When the oxygen-magnesium pair (O(i)–Mg(Si)) in 4H-CSi (4H polytype, charge -1, spin 1/2, on the quasi-cubic site of Si, about Cs symmetry, nucleus: Si with 4 C at 1.85 to 1.89 Å, 4.46 Å from the atom with the most spin, mean of 2 alike) is calculated with DD-PBE0 on HSE06 geometries, the integrated spin magnetization in the atom's Voronoi volume is 0.008 electrons. We ran r2SCAN on HSE06 geometries on the nitrogen-iron pair (N(O)–Fe(Ga)) in monoclinic Ga2O3 (charge +1, spin 5/2, on the Ga site with 6 O at a mean 2.00 Å and the O site with 3 Ga at a mean 1.87 Å, about Cs symmetry, nucleus: Fe with 5 O at 1.94 to 2.13 Å and 1 N at 2.09 Å, part of the defect and with the most spin) and found that its integrated spin magnetization in the atom's Voronoi volume is 4.158 electrons. When substitutional titanium on the hafnium site (Ti(Hf)) in hafnon (HfO4Si) (charge -2, spin 1, about Cs symmetry, nucleus: Ti with 8 O at 2.12 to 2.71 Å, part of the defect and with the most spin) is calculated with r2SCAN on HSE06 geometries, the integrated spin magnetization in the atom's Voronoi volume is 1.691 electrons. We ran hybrid DFT (HSE06) on Hf on Si's site next to P on Si's site in α-quartz SiO2 (P3221) (charge 0, spin 1/2, about C1 symmetry, nucleus: Si with 4 O at 1.61 to 1.62 Å, 3.04 Å from the atom with the most spin) (remark: this charge is never the stable one) and found that its integrated spin magnetization in the atom's Voronoi volume is 0.013 electrons, its local s-channel spin population (PAW-sphere projection) is 0.004 electrons, its PAW-sphere p spin population of the atom is 0.006 electrons and its d-orbital spin population in the atom's PAW sphere is 0.004 electrons. When a chromium substitutional (Cr(Ge)) in Ge (at the measured lattice, charge -1, spin 3/2, about C3v symmetry, nucleus: Ge with 4 Ge at 2.43 to 2.46 Å, 3.96 Å from the atom with the most spin, mean of 3 alike) is calculated with hybrid DFT (HSE06) (remark: may be spin-contaminated; sensitive to the k-mesh), the integrated spin magnetization in the atom's Voronoi volume is -0.003 electrons, the local s-channel spin population (PAW-sphere projection) is 0.002 electrons and the PAW-sphere p spin population of the atom is -0.005 electrons. When the vacancy-sulfur pair (v(O)–S(O)) in monoclinic HfO2 (charge -1, spin 1/2, on the O site with 3 Hf at a mean 2.08 Å and the O site with 3 Hf at a mean 2.08 Å, about C1 symmetry, nucleus: Hf with 5 O at 2.12 to 2.37 Å and 1 S at 2.37 Å, with the most spin) is calculated with r2SCAN on HSE06 geometries (remark: this charge is never the stable one), the integrated spin magnetization in the atom's Voronoi volume is 0.382 electrons. When vanadium in an interstitial position in zincblende Si0.5Ge0.5 (an ordered alloy, charge 0, spin 1/2, about C3v symmetry, nucleus: Ge with 4 Si at 2.40 to 2.48 Å and 1 V at 2.78 Å, 2.78 Å from the atom with the most spin, mean of 3 alike) is calculated with PBEsol on HSE06 geometries (remark: the ground state is unsure), the integrated spin magnetization in the atom's Voronoi volume is 0.042 electrons. When La on Zr's site next to Si on Hf's site in HfZrO4 (Pc) (polar orthorhombic phase, Hf and Zr in alternate (001) planes, charge 0, spin 1/2, about C1 symmetry, nucleus: Zr with 7 O at 2.03 to 2.41 Å, 2.05 Å from the atom with the most spin) is calculated with r2SCAN on HSE06 geometries (remark: a lower, rearranged state exists), the integrated spin magnetization in the atom's Voronoi volume is -0.008 electrons. We ran PBEsol on HSE06 geometries on the vacancy-silicon pair (v(Ga)–Si(Ga)) in GaP (charge +1, spin 3/2, about Cs symmetry, nucleus: P with 3 Ga at 2.34 to 2.37 Å, 3.92 Å from the atom with the most spin, mean of 2 alike) (remark: the ground state is unsure; not a gapped ground state in this method) and found that its integrated spin magnetization in the atom's Voronoi volume is 0.468 electrons. When the selenium-aluminum pair (Se(Si)–Al(Si)) in Si (charge 0, spin 1/2, about C3v symmetry, nucleus: Si with 4 Si at 2.36 Å, 4.5 Å from the atom with the most spin, mean of 3 alike) is calculated with PBEsol on HSE06 geometries (remark: probably depends on the cell's size), the integrated spin magnetization in the atom's Voronoi volume is 0.002 electrons. When F on O's site next to La on Al's site in alpha-Al2O3 (R-3c) (charge 0, spin 1/2, about C1 symmetry, nucleus: Al with 5 O at 1.78 to 2.07 Å, 2.79 Å from the atom with the most spin) is calculated with DD-PBE0 on HSE06 geometries (remark: this charge is never the stable one), the integrated spin magnetization in the atom's Voronoi volume is 0.046 electrons. We ran r2SCAN on HSE06 geometries on substitutional cobalt on the titanium site (Co(Ti)) in rutile (O2Ti) (charge -2, spin 3/2, about D2h symmetry, nucleus: Co with 6 O at 2.05 to 2.08 Å, part of the defect and with the most spin) and found that its integrated spin magnetization in the atom's Voronoi volume is 2.639 electrons. When substitutional titanium on the lanthanum site (Ti(La)) in A-type La2O3 (charge +2, spin 1/2, about Cs symmetry, nucleus: La with 7 O at 2.33 to 2.76 Å, 2.76 Å from the atom with the most spin, mean of 2 alike) is calculated with PBEsol on HSE06 geometries, the integrated spin magnetization in the atom's Voronoi volume is -0.004 electrons. When an iron substitutional (Fe(C)) in diamond (C) (charge -1, spin 1/2, about C3v symmetry, nucleus: C with 3 C at 1.49 Å and 1 Fe at 1.75 Å, 1.75 Å from the atom with the most spin) is calculated with r2SCAN on HSE06 geometries, the integrated spin magnetization in the atom's Voronoi volume is 0.149 electrons. When N on O's site next to interstitial H in cubic Y2O3 (Ia-3) (charge -1, spin 1/2, about C1 symmetry, nucleus: Y with 6 O at 2.27 to 2.35 Å, 3.76 Å from the atom with the most spin) is calculated with r2SCAN on HSE06 geometries (remark: this charge is never the stable one), the integrated spin magnetization in the atom's Voronoi volume is 0.137 electrons.